Simulation summary

moly disilicide [#139], cleavage fracture on a (001) plane decorated with Sb_Si substitutional defects, C11b, Sb areal density 2.44 atoms/nm², i.e. 1 per 4 primitive cells of the cleavage plane, no net charge, cleavage between layers separated by 1.33 Å, symmetric Si termination by RPBE on rescaled r²SCAN geometries (remark: not checked against measurements) => change in rigid work of separation per Sb atom relative to the pure crystal -2.01 eV, peak cohesive stress in unrelaxed cleavage, approximated by the stress at r2SCAN's peak-stress opening 28.0 GPa, relative shift of the maximum traction from the pure-crystal value, estimated at the opening of maximum traction in r2SCAN -13.2 %